How well do first-principles methods describe cubic RbCdF3 (Pm-3m)?

Debye temperature
- measured: 294.5 K (perovskite (cubic), 298 K, from elastic constants, from room-temperature elastic constants, Hill average)
- calculated, SevenNet-0 (machine-learned potential): 276.9 K
- calculated, DFT-PBEsol: 286.5 K
- calculated, LDA+U: 298.5 K
- calculated, DFT-r2SCAN: 299 K